First-principles data

short-circuited thin-film capacitor of (001)-oriented P4mm PbTiO3 contacted by the NbO2 planes of two SrNbO3(001) electrodes, 17 cation planes thick, ending in PbO, cubic perovskite SrNbO3 strained to fit the film, started as one domain, polarity named as it started | spin-polarized r²SCAN+rVV10 on geometries relaxed without spin (remark: the same calculation in HSE06 missed its lab check; the film split into two opposed domains, so its polarization and field are only means; the relaxation didn't fully converge; sensitive to the k-mesh; sensitive to spin; carriers spilled into the film in r2SCAN+rVV10, so barriers and fields reflect a pinned band edge, not the interface; rough, as the potential in the film isn't linear) | electron barrier (interface that the polarization points away from): -0.56 eV | electron barrier (interface that the polarization points toward): -0.68 eV | hole barrier (interface that the polarization points away from): 2.43 eV | hole barrier (interface that the polarization points toward): 2.55 eV
(100)-oriented freestanding β-Ga2O3 (C2/m) film 6 cation layers thick, indexed on a 12.2 × 3.0 × 5.8 Å cell, 2×1 cell, bare, doped with 1 Sn for Ga and 1 N for O per 35 Å² cell, dopants in the second cation layer | r²SCAN on r²SCAN+rVV10 geometries (remark: not checked against measurements) | solution energy (taking up rutile SnO2 and NH3 and giving off β-Ga2O3 and H2O): 1.808 eV per Sn | change on doping in the vacuum-level step (face near the dopants minus far face): -0.22 eV
sinoite (Si2N2O), pair made of P substituting for Si and C substituting for N, charge -1, spin 1/2, about C1 symmetry, nucleus: N with 2 Si at 1.72 to 1.73 Å and 1 P at 1.74 Å, 1.74 Å from the atom with the most spin | r²SCAN on HSE06 geometries (remark: this charge is never the stable one) | quadrupole coupling eQVzz/h of ¹⁴N: -2.90 MHz | net spin on the atom (in its Voronoi cell): 0.039 electrons
amorphous indium gallium oxide with an atomic In:Ga ratio of 1:5, 14 O atoms (those within 4 Å of the defect) at an O vacancy holding one H (charge -1; as H on metal; the missing O was bonded to 1 In and 2 Ga; nearest metals Ga at 1.4 Å, Ga at 1.6 Å, In at 2.4 Å, Ga at 2.9 Å and Ga at 3.4 Å) | r2SCAN meta-GGA (remark: not checked against measurements; a learned potential made the glass; metals trap two of the electrons, and in HSE06 such forms are almost never as stable as charge +1; without the cell's charged background, about 0.2 eV higher per unit of positive charge) | mean initial-state O 1s binding-energy shift (relative to the same atoms without the defect): -0.12 eV
wurtzite GaN [P63mc], B on Ga's site next to interstitial F, charge -1, C3v symmetry, local vibrational mode: the highest of 7, shared by the defect's B and F | r2SCAN meta-GGA | share of the mode's kinetic energy (on the defect's B): 0.65 | share of the mode's kinetic energy (on the defect's F): 0.31 | share of the mode's kinetic energy (on an N 2.16 Å from the defect's F): 0.02 | angle of the motion from the c axis (for the defect's B): 1 degrees
otherwise H-terminated diamond(110), reaction SiH3* → SiH2* + H* (decomposition of an adsorbed fragment; the group's H moves to a surface C atom that is bonded to its site) at two bonded surface atoms (C-SiH3 and bare C), A_cell = 1.07 nm² | HSE06-D3(BJ)//r²SCAN+rVV10 (remark: its k-points omit Γ, so the gap may be too wide; the reference surface relaxed to a lower form) | computed gap of the thin slab with its surface states (before the step): 2.94 eV | highest occupied level of the slab (before the step, relative to vacuum): -4.35 eV | lowest unoccupied level of the slab (before the step, relative to vacuum): -1.41 eV | computed gap of the thin slab with its surface states (at the transition state): 2.17 eV | computed gap of the thin slab with its surface states (with the products adsorbed): 2.65 eV
gaseous Hf(NiPr2)(OMe)3, name: (diisopropylamido)trimethoxohafnium | binary-encounter-Bethe (BEB) theory on Hartree-Fock orbitals with an ωB97M-V threshold (remark: not checked against measurements) | peak total electron-impact ionization cross section: 34.6 Å² | electron energy at the peak of the ionization cross section: 80 eV
hydroxylated wz-ZnO(0001) (5.6 μ-OH nm⁻²), surface Zn atom (bonded to 4 O; 1.2 Å below the adsorbate-free surface's top heavy atom; one of 2 alike) beside intact adsorbed ClF3, areal coverage of 0.92 per square nanometer | r²SCAN on r²SCAN+rVV10 geometries (remark: the slab has an unscreened polarization field; partly dissociated, with a bond stretched by over 18%; at best metastable, as a reacted form is lower; a bond of the surface opens) | Bader charge of Zn (ground state): 1.32 e | Bader charge of Zn (with the core hole, counting its charge): 1.88 e | range of the initial-state Zn 2p3/2 shifts over the like atoms (highest less lowest): 0.14 eV
the reaction Cu(hfac)2(g) + 4 O2(g) + 2 NH3(g) → Cu(s) + Hhfac(g) + 5 CO2(g) + N2(g) + 6 HF(g), Hhfac: hexafluoroacetylacetone (enol), hfac: hexafluoroacetylacetonate | ωB97M-V with measured sublimation enthalpies (remark: this method missed its lab check) | reaction enthalpy at 298 K: -19.43 eV
gaseous Rh(thd)(CO), name: carbonyl(2,2,6,6-tetramethyl-3,5-heptanedionato)rhodium | G0W0@ωB97X-D3(BJ)//ωB97X-D3(BJ) (remark: not checked against measurements) | binding energy of occupied level 31 (counted from the highest, with levels of like energy grouped): 25.8 eV | binding energy of occupied level 32 (counted from the highest, with levels of like energy grouped): 31.5 eV | binding energy of occupied level 33 (counted from the highest, with levels of like energy grouped): 34.2 eV
SiC [P6_3mc], tungsten on the silicon sublattice at a threading edge dislocation with b = 1/3⟨11-20⟩, 4H crystal, dislocation running along [0001], b = 1/3⟨11-20⟩, plane of glide (1-100), energetically preferred core of those found, line coverage of one defect per 10.1 Å | r2SCAN meta-GGA (remark: this method missed its lab check in Si; may not be converged with the cell's size; a better reconstructed core would probably bind less) | binding energy to the dislocation (positive if they attract, Fermi level 0.69 eV above the valence band): 3.57 eV | binding energy to the dislocation (positive if they attract, Fermi level 1.38 eV above the valence band): 4.14 eV
amorphous indium gallium oxide with an atomic In:Ga ratio of 2:1, O atom (bonded to 2 In and 1 Ga; 2.68 Å from the defect) at an O vacancy holding two H (charge 0; as two H on metals; the missing O was bonded to 2 In and 2 Ga; nearest metals Ga at 2.0 Å, Ga at 2.0 Å, In at 2.6 Å, In at 2.6 Å and Ga at 3.5 Å) | r2SCAN meta-GGA (remark: such values missed their lab check; a learned potential made the glass) | quadrupole coupling C_Q of ¹⁷O: 5.38 MHz | field-gradient asymmetry η: 0.36
amorphous indium gallium zinc oxide with an atomic ratio of In:Ga:Zn = 2:3:1, In atom (bonded to 5 O; 3.81 Å from the defect) at interstitial H (charge +1; as a hydroxyl; nearest metals Ga at 2.3 Å, Zn at 2.5 Å, In at 2.6 Å, Ga at 3.0 Å and In at 3.2 Å) | r2SCAN meta-GGA (remark: such values missed their lab check, which had only other elements; a learned potential made the glass) | quadrupole coupling C_Q of ¹¹⁵In: 299 MHz | field-gradient asymmetry η: 0.63
reaction of SiH2Cl2 with PH3 to form PH2SiH2Cl and HCl in the gas phase | PW6B95-D3(BJ)//ωB97X-D3(BJ) (remark: the same calculation in ωB97M-V missed its lab check on activation energies) | activation enthalpy at 298 K (from separated reactants, singlet path): 142.3 kJ/mol
Si(100)-(2×1), with one Cl on each dimer atom, surface Cl atom (bonded to Hf of the adsorbate; 2.5 Å above the adsorbate-free surface's top heavy atom) beside reacted Hf(MeCp)2Me(OMe) (split into C13H17ClHfO (with Cl from the slab, with no bond to the surface) and CH3 (on Si)), coverage 0.42 per nm² | PBEsol ΔSCF on r²SCAN+rVV10 geometries (remark: its lab check passed, but had no case like this; other products may be lower) | core-level Cl 2p3/2 binding energy (from the vacuum level of the adsorbate-free surface, calibrated to one measured line): 203.23 eV
ZrSi2 [Cmcm], neutral vacant Zr site | PBEsol on r²SCAN geometries (remark: not checked against measurements) | formation energy (against bulk Zr): 3.58 eV